Crystal; Space group; Case; Functional; Result
B27 iron monoboride; -; (001)-oriented surface, thickness t = 6.0 Å; PBE; γ_surf 2.73 J/m²
potassium phosphide (K₃P); P6₃/mmc; (0001)-oriented surface, thickness t = 10.1 Å; PBE+D3; conduction band minimum below the vacuum level 1.84 eV
CoNiCu; P3m1; Fe_Co center, 25% Fe-doped; PBE; "electronic DOS in a window of about ±0.4 eV centered on the Fermi energy 1.002 states/eV per atom; spin polarisation near the Fermi level -62.30 %; total spin magnetic moment of the cell 9.884 Bohr magnetons; largest atomic spin magnetic moment 2.722 Bohr magnetons"
KScO₂; R3̄m; (112̄0)-oriented surface, thickness t = 6.4 Å; PBEsol; "mean nearest-neighbor separation 2.173 angstrom; film thickness t from the outermost nuclear positions 5.609 angstrom; smallest interatomic separation 1.958 angstrom"